Simulation summary

Q: What does r²SCAN give for Sb on Ta's site in amorphous Ru37Ta37N26 (mean over sites) (remark: not checked against measurements; a learned potential made the glass; some hops end in hardly any well; only 2 sites gave a value; sites were chosen for an easy hop of the host's atom)?
A: The barrier to hop into a neighbouring Ta vacancy is 0.81 eV.

Task: estimate the PBEsol on r2SCAN geometries result for an Pd atom occupying an Ta site in amorphous TaB2 (mean of the per-site values) (remark: not checked against measurements; a learned potential made the glass; sites were chosen for an easy hop of the host's atom).
Answer: barrier to hop into a neighbouring Ta vacancy 0.58 eV